First-principles data

* ZnGaInO$_{4}$ in No. 10, O$_{\mathrm{i}}$, Ga and Zn ordered in rows, charge -1, spin 1/2, about Cs symmetry, nucleus: Ga with 5 O at 1.82 to 2.09 Å, 3.35 Å from the atom with the most spin: DD-PBE0 on HSE06 geometries (remark: this charge is never the stable one; the state is in doubt; the isotropic part lacks core polarization) Fermi contact term for ⁶⁹Ga -59.3 MHz, axial hyperfine coupling constant b of ⁶⁹Ga (with A∥ = a + 2b) 2.69 MHz